Calculated properties

Task: estimate the r2SCAN result for V2Ni2PtPd in Pmm2.
Answer: volume 12.8 Å³ per atom

Q: What does r2SCAN give for AuAgCs₂Te₂ in P6̄m2, no. 187 (uniaxial [0001] strain of +1%, laterally clamped) (remark: without LO-TO splitting)?
A: The highest zone-center phonon frequency is 134 cm⁻¹.

Q: What does r2SCAN give for Al₄CS₄ in Cmc2₁, no. 36?
A: The formation energy is -0.96 eV per atom.

Q: What does PBEsol give for La3RuZn2 in P4/mmm?
A: The density of states within about 0.2 eV of the Fermi level is 1.091 states/eV per atom.

Task: estimate the SCAN+rVV10 result for NbAlPb₂O₆ in Pmm2, no. 25.
Answer: formation energy -2.43 eV per atom

Task: estimate the PET-OMAD-S (machine-learned potential) result for TiNbAl2 in Pmn21.
Answer: transverse speed of sound in a polycrystal 3.651 km/s and elastic Debye temperature 478.9 K

Q: What does r2SCAN give for Cu₂ScMg in P4/mmm, no. 123?
A: The resistivity from phonons at 300 K (in the basal plane) is 13.25 μΩ cm, the resistivity from phonons at 300 K (along c) is 10.96 μΩ cm, the electron-phonon coupling constant λ is 0.380 and the electrons' mean free path at 300 K is 7.934 nm.

Q: What does MACE-MPA-0 (machine-learned potential) give for In₅PtBa in P4/mmm, no. 123?
A: The elastic constant C44 is 28.14 GPa, the Poisson's ratio (Hill average) is 0.254, the longitudinal speed of sound in a polycrystal is 3.309 km/s, the transverse speed of sound in a polycrystal is 1.901 km/s and the elastic Debye temperature is 209.4 K.

Task: estimate the LAK result for Sc₄N₃ in Pm3̄m, no. 221.
Answer: volume 13.4 Å³ per atom

Q: What does PBEsol+U+D3 give for Ag₂O₃ in Fdd2, no. 43?
A: The calculated smallest direct gap is 0.400 eV.

Q: What does MACE-MPA-0 (machine-learned potential) give for Nb5W3 in R32?
A: The shear modulus (Hill average) is 41.99 GPa, the Young's modulus (Hill average) is 117.9 GPa, the highest zone-centre vibration of the computed cell is 197.9 cm⁻¹, the energy of mixing from W and Nb in the Pm-3n structure is 39.64 meV/atom, the Poisson's ratio (Hill average) is 0.404 and the longitudinal speed of sound in a polycrystal is 4.667 km/s.

Q: What does PET-MAD-S 1.6 (machine-learned potential) give for Al₅P₃AsSb in R3m, no. 160 (remark: without LO-TO splitting)?
A: The highest zone-center phonon frequency is 458 cm⁻¹.